First-principles data

Zr$_5$P$_2$Te$_4$ [R$\bar{3}$m, no. 166] was studied in r2SCAN+rVV10, where its interband part of Im ε(ω) at a photon energy of 0.5 eV equals 36, its interband part of Im ε(ω) at a photon energy of 0.75 eV equals 38, its interband part of Im ε(ω) at a photon energy of 1 eV equals 29, its interband part of Im ε(ω) at a photon energy of 1.25 eV equals 24, its interband part of Im ε(ω) at a photon energy of 1.5 eV equals 24 and its interband part of Im ε(ω) at a photon energy of 2 eV equals 16.
Ba4Zn3Ga5 [P-6m2] was studied in r2SCAN meta-GGA, where its shear modulus equals 19.5 GPa, its E-modulus equals 50.0 GPa, its Poisson's coefficient ν equals 0.28, its density ρ equals 5.28 g/cm³, its inverse volume compressibility equals 38.3 GPa and its universal anisotropy factor A$_U$ equals 0.09.